First-principles data

Calculations on NbCuNi (space group Pma2) with GGA-PBEsol yield a theoretical band gap of 0.00 eV.